Calculations on a P-site vacancy close to the Al2O3/InP(001) interface (In-terminated substrate) (1.9 Å into the InP from interface 2, the lower cation-terminated (001) face of InP against Al2O3, at a site bonded to 4 In) with DFT-HSE06 (remark: one site in one model; one charge is only metastable; this method missed its lab check; includes rebonding) yield a vertical trap level above E_V of InP, charge state -2 → -1 of 1.31 eV, a lattice relaxation energy following the vertical -2 → -1 transition of 0.48 eV and a 1D configuration coordinate offset ΔQ, charge states -1/-2 of 18.9 amu^½ Å.

With DFT-HSE06, we obtain for a P-site vacancy close to the HfO2/InP(001) interface (In-terminated substrate) (2.0 Å into the InP from interface 2, the lower cation-terminated (001) face of InP against HfO2, at a site bonded to 4 In) (remark: one site in one model; includes a wider rearrangement of the stack; this method missed its lab check) a vertical trap level above E_V of InP, charge state 0 → -1 of 1.66 eV, a lattice relaxation energy following the vertical 0 → -1 transition of 0.47 eV, a vertical trap level above E_V of InP, charge state -1 → 0 of 0.72 eV, a lattice relaxation energy following the vertical -1 → 0 transition of 0.46 eV and a 1D configuration coordinate offset ΔQ, charge states 0/-1 of 4.7 amu^½ Å.